Simulation summary

formula; symmetry; theory; result
LuAlO3; Pmc21; r2SCAN+rVV10; volume 11 Å³/atom
In5AlN6; Cmmm; r²SCAN; ΔHf -0.1 eV/atom
In3Al2AsSb4; R3m; HSE; calculated E_gap 0.3 eV
CuHg2AlSe3S; No. 8; HSE; volume 25 Å³/atom
Be2CdZnSe4; R3m; r²SCAN; static dielectric constant κ 9
Lu2ScF9; No. 148; GGA-PBEsol; ΔHf -4.0 eV/atom
MoFe4; No. 87; optPBE-vdW; "N(E) within ~0.2 eV of EF 0.741 states/eV per atom; spin polarisation of the electronic states near the Fermi level 6.21 %; max. atomic spin moment ms 2.194 μ_B"
W2CrSi2C5; P3m1; rSCAN; "N(E) within ~0.2 eV of EF 0.311 states/eV per atom; spin polarisation of the electronic states near the Fermi level -21.24 %; max. atomic spin moment ms 1.917 μ_B"